Simulation summary

transition-state theory on ωB97M-V//r2SCAN+rVV10 run on amorphous SiO2 film surface with an areal OH density of 4.1/nm², MoO2Cl2 adsorbed on a full inhibitor layer of acetylacetone (enol) (bound by Hacac → C5H7O2* + H*; 0.7 per nm²), 1.45 nm² supercell, gas pressure 10 Pa (remark: not checked against measurements; one patch of a glass that a learned potential made; the slab has a lower form; with estimated vibrations) finished: log10 of the equilibrium fractional coverage by the intact molecule at 400 °C, ignoring reactions = -6.4
transition-state theory on r2SCAN+rVV10 run on amorphous Si3N4 surface with 4.3 NH2 nm⁻² and 4.3 NH nm⁻², RuO4 adsorbed on a full inhibitor layer of benzotriazole (bound by benzotriazole + NH2* → C6H4N3* + NH3; 3.4 per nm²), 1.16 nm² supercell, gas pressure 10 Pa (remark: not checked against measurements; one patch of a glass that a learned potential made; the slab has a lower form; with estimated vibrations) finished: log10 of the equilibrium fractional coverage by the intact molecule at 250 °C, ignoring reactions = -5.2